Calculated properties

Q: What does harmonic transition-state theory on rev-vdW-DF2 give for the reaction Rh(C2H4)2(acac)* → Rh(C2H4)2* + acac* on Rh(111) precovered with 11.4 Al per nm² (1.57 nm² cell, acac: acetylacetonate) (remark: this method missed its lab check on clean surfaces' barriers; the layer has a lower arrangement that the search missed; the surface itself rearranges; the search may have missed a lower arrangement of the layer; may be too fast, as any rise to the separated fragments isn't counted)?
A: The log10 of the reaction probability per collision from the gas (300 °C) is 0.0.

Task: estimate the harmonic transition-state theory on rev-vdW-DF2 result for the reaction HI* → H* + I* on Ru(0001) precovered with 11.8 F per nm² (1.02 nm² cell) (remark: this method missed its lab check on clean surfaces' barriers; any barrier to entering the layer is left out).
Answer: log10 of the reaction probability per collision from the gas (300 °C, if the layer doesn't block it) -2.4

Q: What does harmonic transition-state theory on optB88-vdW//rev-vdW-DF2 give for CH3OH(ads) → CH3O(ads) + H(ads) on Mo(321) at a (CH3)3CN precoverage of 3.0 nm⁻² (lateral cell area: 1.67 nm²) (remark: the same calculation in rev-vdW-DF2 missed its lab check on clean surfaces' barriers; the layer has a lower arrangement that the search missed; the search may have missed a lower arrangement of the layer; any barrier to entering the layer is left out)?
A: The log10 of the reaction probability per collision from the gas (300 °C, if the layer doesn't block it) is 0.0.

Task: estimate the harmonic transition-state theory on optB88-vdW//rev-vdW-DF2 result for the reaction Ir(EtCp)(cod)* → Ir(EtCp)* + cod* on Ir(211) precovered with 7.7 NH per nm² (1.82 nm² cell, cod: 1,5-cyclooctadiene) (remark: the same calculation in rev-vdW-DF2 missed its lab check on clean surfaces' barriers; the path may rise further; only an estimate, as no saddle converged; may be too fast, as any rise to the separated fragments isn't counted).
Answer: log10 of the reaction probability per collision from the gas (300 °C, if the layer doesn't block it) -13.1